Calculated properties

SevenNet-0 (machine-learned potential) predicts that TaSiC2 (P6_3mc, No. 186) has a formation energy of -0.12 eV/atom.